DFT results

[r2SCAN+rVV10] clean NiAl(110), surface Al atom (bonded to 6 Ni and 3 Al, and to Cl of the adsorbate; 0.1 Å above the adsorbate-free surface's top heavy atom) beside intact adsorbed WOCl4, surface concentration Γ = 1.08 nm⁻² (remark: partly dissociated, with a bond stretched by over 18%): shortest bond length Al-Ni = 2.49 Å, longest bond length Al-Ni = 2.63 Å, shortest bond length Al-Al = 2.88 Å, longest bond length Al-Al = 3.01 Å, bond length Al-Cl (to the adsorbate) = 2.40 Å